Calculated properties

We ran r²SCAN on RbBS3 (space group P21/c) and found that its bulk-to-shear modulus ratio is 1.72, its longitudinal acoustic velocity is 3.52 km s⁻¹, its transverse sound velocity is 2.02 km s⁻¹, its average sound speed v_avg is 2.24 km s⁻¹, its Debye temperature θ_D is 231 K and its theoretical minimum κ_L is 0.51 W/mK. We ran r²SCAN on the Hf-Nb-Ga compound Hf4NbGa3 (space group I4/mcm) and found that its per-atom electron population of the occupied Hf(5d) states is 3.0, its Hf 5d-band center vs. E_F (occupied states) is -1.78 eV, its per-atom electron population of the occupied Nb(4d) states is 4.2, its Nb 4d-band center vs. E_F (occupied states) is -1.83 eV, its per-atom electron population of the occupied Ga(4s) states is 1.1 and its Ga 4s-band center vs. E_F (occupied states) is -6.81 eV.